## hydroxylated monoclinic HfO2(001) (7.6 bridging OH per nm²) with adsorbed TiCl4, non-dissociative adsorption, θ = 0.95 nm⁻²
r2SCAN+rVV10 results
net atoms-in-molecules (Bader) charge on the adsorbate: -0.20 e
vacuum energy level shift on adsorption: 0.79 eV

## CH2CH2OH adsorbed on Mo(110) with an Br precoverage of 5.3 nm⁻², 1.12 nm² of surface per periodic cell
rev-vdW-DF2 results
remark: the layer rearranges into a higher form than its reference, and a lower one may exist
net QTAIM charge on the adsorbate: -0.45 e
change in surface work function after adsorption: -0.47 eV
upper end of the adsorbate's harmonic vibrational spectrum: 3595 cm^-1

## CHOH on CO-precovered Ru(0001) (5.9 CO/nm²), 1.02 nm² of surface per periodic cell
rev-vdW-DF2 results
remark: an adsorbed state may be short-lived
net QTAIM charge on the adsorbate: -0.27 e
change in surface work function after adsorption: -0.13 eV
upper end of the adsorbate's harmonic vibrational spectrum: 3389 cm^-1

## BuSH adsorbed on amorphous SiO2 with 2.1 OSiMe3 and 2.1 OH per nm², coverage 0.69 per nm², intact
r2SCAN+rVV10 results
remark: one small patch, and a learned potential made the glass; the surface is metastable, as it has a lower form
net atoms-in-molecules (Bader) charge on the adsorbate: 0.03 e
vacuum energy level shift on adsorption: -0.18 eV

## Ti(N(CH3)2)2(NH)Cl2 adsorbed on N/Ti-terminated TiN(100)
rev-vdW-DF2 results
net QTAIM charge on the adsorbate: -1.36 e
work function change upon adsorption at one adsorbate per 1.34 nm²: 1.28 eV
upper end of the adsorbate's harmonic vibrational spectrum: 3403 cm^-1

## CO2 adsorbed on Rh(211) precovered with 15.0 O per nm², 1.07 nm² cell
rev-vdW-DF2 results
remark: the surface itself rearranges; the search may have missed a lower arrangement of the layer
net QTAIM charge on the adsorbate: 0.00 e
change in surface work function after adsorption: 0.00 eV
upper end of the adsorbate's harmonic vibrational spectrum: 2334 cm^-1

## CCHCH(O)CHCHCH ring adsorbed on Ir(111)
rev-vdW-DF2 results
net QTAIM charge on the adsorbate: -0.65 e
work function change upon adsorption at one adsorbate per 1.03 nm²: -0.87 eV
upper end of the adsorbate's harmonic vibrational spectrum: 3065 cm^-1